1. NbWAl2Rh2 (Imm2): r2SCAN+rVV10 DOS near EF (about ±0.2 eV) 0.814 states/eV per atom
2. Co2Pd2Ni3 (Cm, No. 8), under +1.5% shear between [010] and [100]: MACE-MPA-0 (machine-learned potential) E_strained − E_unstrained 1.032 meV per atom, shear component of the stress tensor 1.780 GPa
3. Fe2CoPd3Ni2 (R3m, No. 160): GGA-PBEsol V/N 12.4 Å3/atom
4. Ba2CoLiN (P4/mmm, No. 123): BEEF-vdW calculated band gap 0.00 eV
5. SeO2 (selenious anhydride) (P2_12_12_1, No. 19): SCAN harmonic average of the effective mass of holes over crystal directions 7.307 m₀
6. NiAlCl6 (C2/m, No. 12), (100)-plane biaxial strain: +3%: DFT-LDA DOS near EF (about ±0.4 eV) 0.385 states/eV per atom, spin polarization P close to the Fermi level 56.64 %, largest single-site spin moment (m_max) 0.628 μ_B
7. Y2TiMoCSi2 (Cm, No. 8): r2SCAN+rVV10 V/N 17.8 Å3/atom
8. CuZrP2 (P4/nmm), at 1.5 GPa: mBEEF V/N 14.7 Å3/atom
9. CsPbH (P2_1/m, No. 11): GGA-PBEsol (remark: doubtful: the gap is so narrow that the bands may be inverted) harmonic average of the effective mass of holes over crystal directions 1.402 m₀
10. AgNiAl2 (Pmma): PET-OMat-S (machine-learned potential) (remark: without LO-TO splitting) top zone-centre optical mode 324 cm⁻¹
11. ordered AgZnAl0.5Ga0.5Se3 (P1, No. 1): r2SCAN+D4 ΔHf -0.68 eV per atom
12. GaS (gallium monosulfide) (R-3m, No. 166), (10-10)-plane biaxial strain: +2%: vdW-DF electron effective mass m* 0.21 m₀